DFT results

HSE06 predicts that O substituting for C in La3Rh2C2N3 (space group I4/mmm) (1 in 10) (remark: doubtful: it includes the strain energy of another functional's geometry) has a substitution energy E_sub of -0.18 eV. r²SCAN gives Ni(Sc) in rock salt scandium monosulfide (substituted fraction x = 1/16) (remark: doubtful) a substitution energy E_sub of 1.83 eV. r²SCAN predicts that Er substituting for Nb in InNbO4 (space group P2/c) (1 in 4) (remark: doubtful: it includes the strain energy of another functional's geometry) has a substitution energy E_sub of 3.30 eV. HSE06 gives Au(Pd) in A15 Ti3Pd (substituted fraction x = 1/8) a substitution energy E_sub of 0.05 eV. HSE06 gives Ag(Ti) in rock salt titanium monocarbide (space group Fm-3m) (substituted fraction x = 1/16) a substitution energy E_sub of 8.20 eV. MACE-MPA-0 (machine-learned potential) predicts that Mo substituting for Cr in CrPd2Au (space group P4/mmm) (1 in 8) has a substitution energy E_sub of 0.69 eV. r²SCAN gives Li substituting for Be in Be2Hf (space group P6/mmm) (1 in 24) a substitution energy E_sub of 1.81 eV. MACE-MPA-0 (machine-learned potential) gives Sn(Ge) (5-fold site) in orthorhombic ThIr2Ge2 (space group Cmme) (substituted fraction x = 1/12) a substitution energy E_sub of 0.92 eV. r²SCAN gives Bi substituting for Sn (next to 2 Ag and 5 Au) in Au7AgIn6Sn2 (space group Pmm2) (1 in 4) (remark: doubtful) a substitution energy E_sub of 0.26 eV. PBEsol predicts that Ca(La) in orthorhombic LaCuO3 (space group Ama2) (substituted fraction x = 1/8) has a substitution energy E_sub of 3.65 eV. vdW-DF-C09 predicts that N(Se) in Ni3In2Se2 shandite (substituted fraction x = 1/8) (remark: doubtful: it includes the strain energy of another functional's geometry) has a substitution energy E_sub of 0.79 eV. PBEsol gives H substituting for O (site 1 of 2) in CdBi2PbO6 (space group R3) (1 in 24) a substitution energy E_sub of 2.73 eV. PBEsol gives Ta(Ti) in B11 TiAg (space group P4/nmm) (substituted fraction x = 1/16) a substitution energy E_sub of 0.48 eV. PET-OMAD-S (machine-learned potential) gives Ge(Ga) in orthorhombic LaZn5Ga2 (space group Immm) (substituted fraction x = 1/8) a substitution energy E_sub of 0.13 eV. MACE-MPA-0 (machine-learned potential) gives Al(Sb) in rhombohedral antimony (space group R-3m) (substituted fraction x = 1/32) a substitution energy E_sub of 0.47 eV. HSE06 gives Hf(Al) in tetragonal Pt3Al (space group P4/mbm) (substituted fraction x = 1/8) a substitution energy E_sub of -1.37 eV. PET-OMat-S (machine-learned potential) gives Ru(Ir) in rhombohedral IrCoNi2Al4 (space group R-3m) (substituted fraction x = 1/4) a substitution energy E_sub of 0.42 eV. PBEsol gives In(Pd) in orthorhombic NbPd2 (space group Immm) (substituted fraction x = 1/18) a substitution energy E_sub of 0.46 eV. r2SCAN+SOC gives Li(Cu) in L10 AuCu (space group P4/mmm) (substituted fraction x = 1/16) (remark: doubtful: it includes the strain energy of another functional's geometry) a substitution energy E_sub of -1.01 eV. PET-OMat-S (machine-learned potential) gives Si(As) (site 1 of 4) in trigonal In5GaAs4Sb2 (space group P3m1) (substituted fraction x = 1/12) a substitution energy E_sub of 1.19 eV. MACE-MPA-0 (machine-learned potential) gives Ti(In) (site 7 of 7) in orthorhombic In7NP3As3 (space group Imm2) (substituted fraction x = 1/14) a substitution energy E_sub of -0.28 eV. rev-vdW-DF2 predicts that Au(Pb) (site 1 of 4) in monoclinic Pb4Sn3S6Se (space group Cm) (substituted fraction x = 1/12) (remark: doubtful: it includes the strain energy of another functional's geometry) has a substitution energy E_sub of 1.74 eV. r²SCAN gives In(Ge) (4-fold site) in tetragonal Sr2Pt4AlGe3 (space group P-4m2) (substituted fraction x = 1/12) a substitution energy E_sub of 0.16 eV. PET-OMat-S+D3(BJ) (machine-learned potential) predicts that I substituting for Se (site 1 of 4) in TiSn2S2Se4 (space group Cm) (1 in 12) has a substitution energy E_sub of -0.44 eV. HSE06 predicts that Sn(Bi) in tetragonal Sc4BBi2 (space group I4/mmm) (substituted fraction x = 1/10) has a substitution energy E_sub of -0.17 eV. MACE-MPA-0 (machine-learned potential) predicts that In(Pd) (site 3 of 3) in monoclinic Pd5Sn (space group C2/m) (substituted fraction x = 1/30) has a substitution energy E_sub of -0.60 eV. LDA predicts that Ni substituting for Ru in TaRuPd2 (space group P4/mmm) (1 in 8) (remark: doubtful: it includes the strain energy of another functional's geometry) has a substitution energy E_sub of -0.36 eV. GAM gives Ag(Si) in orthorhombic Ru2Si (space group Pnma) (substituted fraction x = 1/8) (remark: doubtful: it includes the strain energy of another functional's geometry) a substitution energy E_sub of 5.54 eV. HSE06 gives a substitutional vanadium impurity at the tungsten site in tetragonal W4MoO12 (space group I4/mmm) (substituted fraction x = 1/8) (remark: doubtful: the cells may differ in a second way, such as a distortion that only some of them made, so their differences needn't come from the stated change) a substitution energy E_sub of -2.72 eV. PET-OMAD-S (machine-learned potential) gives Na substituting for Ti in TiCr2 (space group Fd-3m) (1 in 8) a substitution energy E_sub of 4.14 eV. r2SCAN+SOC gives Y substituting for La in LaPdZn (space group P31m) (1 in 9) (remark: doubtful: it includes the strain energy of another functional's geometry) a substitution energy E_sub of -0.10 eV. r2SCAN+SOC gives Sc(Zr) (14-fold site) in orthorhombic Zr5Al2Sn (space group Fmmm) (substituted fraction x = 1/20) (remark: doubtful: it includes the strain energy of another functional's geometry) a substitution energy E_sub of 0.07 eV.